First-principles data

Crystal, Space group, System, Functional, Calculated band gap [eV], lab value
ordered Mg0.5Zn0.5O, P3m1, "ε_[11-20] = -2.4%, uniaxial", HSE06@PBE, 3.42, Mg0.5Zn0.5O (alloy): band gap = 4.5 eV (film)